Simulation summary

- 4H-SiC (P63mc), As on Si's site next to Cl on C's site, on the hexagonal site of Si and the quasi-cubic site of C, net spin 1 μB at charge +3 and 0 μB at charge +2: HISS + one-dimensional multiphonon theory with HSE06 coupling (remark: the pair isn't bound at some charges; the repulsion is overstated; such values missed their lab check badly, and real capture can be far faster) hole capture cross section by direct multiphonon emission at 300 K for the defect in charge state +2 6.8e-23 cm²
- amorphous oxide of In and Zn in the atomic ratio 5:1, O atom (bonded to 4 In; to 3 In without the defect; 3.33 Å from the defect) at an O vacancy holding two H (charge +2; as one H on metal and a hydroxyl; the missing O was bonded to 2 In and 1 Zn; nearest metals Zn at 1.9 Å, In at 2.3 Å, In at 2.5 Å, Zn at 2.7 Å and In at 3.4 Å): LAK on r2SCAN geometries (remark: such values missed their lab check; a learned potential made the glass) C_Q (e²qQ/h) of ¹⁷O -2.06 MHz
- MgF2(110) surface, ligand transfer F* + AlCl(CH3)2 → CH3* + AlFCl(CH3), which hands CH3 to a top Mg atom (originally bonded to 5 F), surface area of 1.58 nm² per cell: transition-state theory on ωB97M-V//r2SCAN+rVV10 (remark: r2SCAN+rVV10 missed its lab check on barriers; a higher saddle may lie on the way; a lower path may exist; the barrier may be largely the molecule's release from another site; the products lie above the transition state; the saddle may be that of another motion) log10 k (k in s⁻¹) at 150 °C, starting from the adsorbed state -5.8, log10 k (k in s⁻¹) at 250 °C, starting from the adsorbed state -2.3, log10 k (k in s⁻¹) at 350 °C, starting from the adsorbed state 0.0
- surface-fluorinated (-111)-oriented monoclinic HfO2 (fluorine areal density 18.3 nm⁻²), surface F atom (bonded to Hf; 0.5 Å below the adsorbate-free surface's top heavy atom) beside intact adsorbed MoF6, areal coverage of 0.76 per square nanometer: r2SCAN ΔSCF on r2SCAN+rVV10 geometries (remark: its lab check passed, but had no case like this; the surface is metastable, as it has a lower form; a bond of the surface opens) EB(F 1s) (adsorbate-free surface E_vac = 0, calibrated to one experimental line) 691.19 eV
- non-crystalline Na2Si2O5, reaction Na-O + NH3 → Na-NH2 + H-O of one molecule with one Na-O bond, one reaction site selected for a low transition state, bond length 2.27 Å, 4 O on the attacked Na, 1 Si and 3 Na on the leaving O, angles to that bond at O of 88°, 120° and 139°: PBE0-D3(BJ) on r2SCAN+rVV10 geometries (remark: a learned potential made the glass) calculated Γ-point band gap of the cell before the molecule is introduced 5.85 eV, calculated reactant-state energy gap of the cell at the Gamma point (molecule alongside) 6.17 eV, calculated Γ-point band gap of the product supercell 4.96 eV
- Si(111) slab with a single H atom adsorbed on every top-layer atom, band of the antisymmetric C-H stretch of CH3 bonded to Si (6 modes per cell) at the reacting site after the step Si-H* + SiMe3(NMe2) → Si-SiMe3* + HNMe2, in-plane cell area of 1.2 nm²: r2SCAN+rVV10 (remark: not checked against measurements; the product may have lower forms) out-of-plane IR intensity per cell 14 km/mol
- cubic Ni (No. 225), iodine interstitial migration, FM, in its equilibrium configuration I sits on a Ni lattice site, having kicked out the original Ni atom: RPBE (remark: not checked against measurements; the lowest interstitial has a host atom off its site, which may take a high barrier to reach; in the undisturbed crystal it would dissolve less, bind to vacancies more strongly and perhaps move faster; the small cell strains the interstitial, raising its energy; the small cell strains the saddle, raising its energy) 3D migration energy barrier Em without zero-point correction 0.69 eV, 3D migration energy barrier Em with zero-point correction 0.69 eV
- the aqueous cleavage of the Si-O bond of Si(OSiH3)2(CH3)-OSiH3 (a cluster model of a low-k organosilicate) by HF with H3O⁺, 3 further explicit waters, etchant at 1 mol/L, its parts already together, a second alternative to the lowest path found, associative path: LC-ωPBE-D3(BJ)/SMD//B3LYP-D4 (remark: this method missed its lab check) Gibbs free energy of activation ΔG‡ at 25 °C for the greatest climb from the reactants or any previously reached minimum 91.3 kJ/mol
- amorphous In-Ga-Zn-O (In:Ga:Zn = 2:3:1), Ga atom (bonded to 5 O; to 6 O without the defect; 2.31 Å from the defect) at an O vacancy holding one H (charge -1; as H on metal; the missing O was bonded to 2 In and 2 Ga; nearest metals In at 1.6 Å, In at 2.1 Å, Ga at 2.2 Å, Ga at 2.3 Å and Zn at 3.4 Å): HSE06 on r2SCAN geometries (remark: such values missed their lab check; a learned potential made the glass; metals trap two of the electrons, and in HSE06 such forms are almost never as stable as charge +1) ⁷¹Ga quadrupolar coupling constant C_Q 17.7 MHz
- non-crystalline InGaZnO4, reaction Zn-O + NH3 → Zn-NH2 + H-O of one molecule with one Zn-O bond, at one 1.95 Å bond picked for a low transition state and for a low product, with the attacked Zn bonded to 4 O, and the leaving O to 2 Zn, 1 Ga and 1 In at angles of 90°, 104° and 157° to the bond, in the product: r2SCAN+rVV10 (remark: a learned potential made the glass; other bonds change too; the attacked bond doesn't fully break) interatomic distance from the attacked Zn center to the leaving-group O 2.09 Å, distance between the attacked Zn and the N of the molecule 2.07 Å, N–H distance (N from the molecule, H the transferred atom) 3.82 Å, O(leaving)–H(transferred) distance 1.03 Å
- InP (No. 216), ordered substitutional alloy with As occupying 1/8 of the P sites, charge-neutral In8P7As cell with F-43m symmetry, under [111] uniaxial tensile stress, remaining stresses zero: r2SCAN meta-GGA (remark: not checked against measurements; earlier instabilities weren't tested) ideal tensile strength (ITS, first local maximum in true stress) 12.2 GPa, nominal tensile strain at the stress maximum 16.4 %, change in ideal tensile strength relative to the pure host -2.8 %
- gas-phase dissociative electron attachment e⁻ + RuH(hfac)(CO)2 → RuH(CO)2⁻ + hfac, hfac: hexafluoroacetylacetonato: r2SCAN-D4//ωB97X-D3(BJ) (remark: not checked against measurements) thermochemical onset at 0 K 3.07 eV